Simulation summary

Calculations on Au2In5K3 in Ibam with DFT (r2SCAN) yield a density of 5.94 g/cm^3, a signed distance to the hull of all other phases (positive above) of 41 meV/atom, an E_coh of 2.43 eV per atom and a D(EF) of 0.44 per eV per atom.
With DFT (r2SCAN), we obtain for Al2Ga8Mg3P16Sn3 in P23 a density of 3.63 g/cm^3, a signed distance to the hull of all other phases (positive above) of 20 meV/atom and an E_coh of 3.58 eV per atom.
Calculations on Heusler AlAu2Sc with DFT (r2SCAN) yield a density of 11.01 g/cm^3, a signed distance to the hull of all other phases (positive above) of 30 meV/atom, an E_coh of 4.35 eV per atom and a D(EF) of 0.44 per eV per atom.
With DFT (r2SCAN), we obtain for Hf4N8RbTiZr2 in R-3m a density of 9.50 g/cm^3, a signed distance to the hull of all other phases (positive above) of 54 meV/atom, an E_coh of 6.79 eV per atom and a D(EF) of 0.24 per eV per atom.